Calculated properties

## SrBaO4 [C2/m]
MACE-MPA-0 (machine-learned potential) results
volume: 16.1 Å^3/atom